DFT results

| crystal | system | theory | remark | result |
|---|---|---|---|---|
| clean TiN(100) | full inhibitor layer of phenol (bound by phenol → C6H5O* + ½ H2), inhibitor coverage 5.6 nm⁻² (molecules), 1.78 nm² cell | optB88-vdW//r2SCAN+rVV10 | r2SCAN+rVV10 missed its lab check on layers' densities and losses; its electronic state is in doubt | total reaction energy of the layer divided by its number of molecules -1.65 eV |
| amorphous HfO2 with 6.7 OH per nm² | reaction [C5H7O2]* + Hf(MeCp)2Me2 → Me* + [C5H7O2]Hf(MeCp)2Me* (Hf(MeCp)2Me2 = dimethylbis(methylcyclopentadienyl)hafnium) at a full inhibitor layer of acetylacetone (enol) (bound by Hacac + OH* → C5H7O2* + H2O; 3.3 per nm²), less one molecule per cell,, 1.19 nm² cell, gas at 10 Pa | transition-state theory on rev-vdW-DF2//r2SCAN+rVV10 | not checked against measurements; an unconfirmed saddle; one patch of a glass that a learned potential made; with estimated vibrations | common logarithm of the forward reaction rate coefficient (per second, from the adsorbed state) at 250 °C -9.2 |
| bare Cu(111) | reaction Ru(chd)(CO)3 → Ru(CO)3* + chd* (Ru(chd)(CO)3 = tricarbonyl(1,3-cyclohexadiene)ruthenium) at a full inhibitor layer of 3-hexyne (bound by hexyne → C6H9* + ½ H2; 2.7 per nm²), less one molecule per cell,, 1.48 nm² cell, gas at 10 Pa | transition-state theory on optB88-vdW//r2SCAN+rVV10 | not checked against measurements; from a constrained structure, not a true saddle; the inhibitors move aside, over an unknown barrier; the top may be a constrained point on the way into the layer; with estimated vibrations | common logarithm of the forward reaction rate coefficient (per second, from the adsorbed state) at 250 °C 6.1 |
| clean Ru(0001) | reaction Hf(NMe2)4 → C8H23HfN4* + H* (by C-H scission; Hf(NMe2)4 = tetrakis(dimethylamido)hafnium) at a full inhibitor layer of butyl(dimethylamino)dimethylsilane (bound by SiMe2(nBu)(NMe2) → SiC8H20N* + ½ H2; 1.9 per nm²), less one molecule per cell,, in-plane cell area 1.57 nm², pressure of the gas 10 Pa | transition-state theory on optB88-vdW//r2SCAN+rVV10 | not checked against measurements; a higher saddle may lie on the way; an unconfirmed saddle; no path to this product was searched; the inhibitors move aside, over an unknown barrier; with estimated vibrations | log10 of the net rate per site in s⁻¹ at 150 °C, for this reaction in the absence of competing ones 4.1; log10 of the net rate per site in s⁻¹ at 250 °C, for this reaction in the absence of competing ones 4.1; log10 of the net rate per site in s⁻¹ at 350 °C, for this reaction in the absence of competing ones 4.0 |
| bare W(110) | reaction Hf(MeCp)2Me2 → Hf(MeCp)Me2* + MeCp* (Hf(MeCp)2Me2 = dimethylbis(methylcyclopentadienyl)hafnium) at a full inhibitor layer of butanethiol (bound by BuSH → C4H9S* + ½ H2; 6.1 per nm²), 1.48 nm² cell | rev-vdW-DF2//r2SCAN+rVV10 | not checked against measurements; a structure isn't fully relaxed; a surface atom is drawn up, over an unknown barrier; its electronic state is in doubt; the inhibitors move aside, over an unknown barrier; the top may be a constrained point on the way into the layer | E$_{TS}$ − E(separated reactants) 9.55 eV |
| amorphous Al$_2$O$_3$ surface with an OH density of 7.2 nm⁻² | reaction O-H* + InMe3 → O-InMe2* + CH4 (InMe3 = trimethylindium) at a full inhibitor layer of aniline (bound by aniline + OH* → C6H6N* + H2O; 4.5 per nm²), less one molecule per cell,, 1.11 nm² surface unit cell | ωB97M-V//r2SCAN+rVV10 | not checked against measurements; one patch of a glass that a learned potential made; the slab has a lower form | E$_{TS}$ − E(separated reactants) 0.19 eV; reaction barrier from the adsorbed state 1.44 eV; shift of the transition-state energy by the inhibitor, inhibited less uninhibited surface, each at its best site 0.97 eV; ΔE, separated reactants → adsorbed products -1.46 eV; energy of the separated products relative to the separated reactants -1.66 eV |
| amorphous SiO$_2$ surface with an OH density of 4.1 nm⁻² | reaction [C4H12NSi]* + Mo(MeCp)(CO)2(NO) → [C4H12NSi]Mo(MeCp)(CO)(NO)* + CO (Mo(MeCp)(CO)2(NO) = dicarbonyl(methylcyclopentadienyl)(nitrosyl)molybdenum) at a full inhibitor layer of bis(dimethylamino)dimethylsilane (bound by SiMe2(NMe2)2 + H* → SiC4H12N* + C2H7N; 2.1 per nm²), less one molecule per cell,, in-plane cell area 1.45 nm², pressure of the gas 10 Pa | transition-state theory on r2SCAN+rVV10 | not checked against measurements; an unconfirmed saddle; one patch of a glass that a learned potential made; the reference layer relaxed to a lower form; the slab has a lower form; with estimated vibrations | log10 of the forward prefactor in s⁻¹ at 250 °C, with the adsorbed state as the initial state 11.9; common logarithm of the forward reaction rate coefficient (per second, from the adsorbed state) at 250 °C -9.1 |
| amorphous MoO$_3$ with 4.1 OH/nm² (model of the native oxide on Mo) | reaction O-[C4H12NSi]* + Ru(EtCp)2 → O-Ru(EtCp)* + [C4H12NSi]EtCp (Ru(EtCp)2 = bis(ethylcyclopentadienyl)ruthenium) at a full inhibitor layer of bis(dimethylamino)dimethylsilane (bound by SiMe2(NMe2)2 + H* → SiC4H12N* + C2H7N; 2.0 per nm²), in-plane cell area 1.46 nm², pressure of the gas 10 Pa | transition-state theory on r2SCAN+rVV10 | not checked against measurements; a structure isn't fully relaxed; from a constrained structure, not a true saddle; one patch of a glass that a learned potential made; with estimated vibrations | log10 of the forward prefactor in s⁻¹ at 250 °C, with the adsorbed state as the initial state 13.6; common logarithm of the forward reaction rate coefficient (per second, from the adsorbed state) at 250 °C -14.6 |
| NH$_2$/H-terminated Si(100)-(2×1) (one of each per dimer, all NH$_2$ on the same side of the dimer row) | reaction N-H* + MoOCl4 → N-MoOCl3* + HCl, in-plane cell area 1.18 nm², pressure of the gas 10 Pa | transition-state theory on r2SCAN+rVV10 | this method missed its lab check on sticking probabilities; an electron probably moves on adsorption; the adsorbed by-product has given its proton to another atom; the path was followed in a higher electronic state | log10 of the net rate per site in s⁻¹ at 150 °C, for this reaction in the absence of competing ones 3.4; log10 of the net rate per site in s⁻¹ at 250 °C, for this reaction in the absence of competing ones 4.1; log10 of the net rate per site in s⁻¹ at 350 °C, for this reaction in the absence of competing ones 3.9; log10 of the net rate per site in s⁻¹ at 450 °C, for this reaction in the absence of competing ones 3.4 |
| wurtzite-type CoO(0001) surface with a bridging OH coverage of 5.7 nm⁻² (model of the native oxide of Co) | tricarbonyl(trimethylenemethane)ruthenium adsorbed on a full inhibitor layer of butylphosphonic acid (bound by BuPO3H2 → PC4H10O3* + H*; 2.8 per nm²), in-plane cell area 1.40 nm², pressure of the gas 10 Pa | transition-state theory on rev-vdW-DF2//r2SCAN+rVV10 | not checked against measurements; this method nearly closes the oxide's gap; with estimated vibrations | common logarithm of the fraction of sites occupied by the intact molecule at equilibrium at 250 °C, disregarding reactions -9.5 |